First-principles data

We ran DFT (r2SCAN) on MoWErNaO8 in I-4, tetragonal and found that its zz component of the Mo electric-field-gradient tensor in its principal axis system is 12.1 ×10²¹ V/m², its EFG asymmetry (Mo) is 0.00, its size of the Mo NMR quadrupolar coupling CQ is 6.42 MHz and its highest pure quadrupole resonance frequency of molybdenum is 1.93 MHz.
We ran DFT (r2SCAN) on Zn2PtMg8 in C2/m, monoclinic and found that its optical absorption per unit volume of a small spherical particle in water between 400 and 700 nm is 10 μm²/μm³ and its optical absorption per unit volume of a small spherical particle in water between 700 and 1350 nm is 3.1 μm²/μm³.
When Au4Sr3Sb2 in C2/m, monoclinic is calculated with r2SCAN+rVV10, the elastic stiffness constant C44 is 28.0 GPa, the elastic stiffness constant C55 is 35.3 GPa, the elastic stiffness constant C66 is 25.8 GPa, the elastic stiffness constant C15 is -15.1 GPa, the elastic stiffness constant C25 is -22.5 GPa and the elastic stiffness constant C35 is -15.1 GPa.
When PtPdCaSi2 in I-4m2, tetragonal is calculated with DFT (r2SCAN), the mean Bader atomic volume of calcium is 13.0 Å^3, the mean Bader atomic volume of palladium is 19.4 Å^3, the mean Bader atomic volume of platinum is 23.7 Å^3 and the mean Bader atomic volume of silicon is 15.4 Å^3.
We ran DFT (r2SCAN) on Na4SiO4 in P-1 and found that its avg. Bader charge (Na) is 0.86 e, its avg. Bader charge (Si) is 3.28 e and its avg. Bader charge (O) is -1.68 e.
We ran r2SCAN+U on CaMoB2O6 in C2/c, monoclinic and found that its shear modulus of elasticity is 48.3 GPa, its Young modulus is 128 GPa, its ν is 0.32, its crystal density is 3.80 g/cm3, its bulk modulus B is 110 GPa and its universal anisotropy factor AU is 1.6.
We ran r2SCAN+U shifted to the HSE06 gap on MoPaFeO6 in P-31c, trigonal and found that its n(E ⊥ c) at 589 nm is 2.51 and its refractive index n in the crystallographic c direction at λ = 589 nm is 2.64.
We ran DFT (r2SCAN) on Cu6La12O25 in C2, monoclinic and found that its elastic stiffness constant C44 is 72.9 GPa, its elastic stiffness constant C55 is 61.8 GPa, its elastic stiffness constant C66 is 72.8 GPa, its elastic stiffness constant C15 is 25.7 GPa, its elastic stiffness constant C25 is 0.2 GPa and its elastic stiffness constant C35 is -22.9 GPa.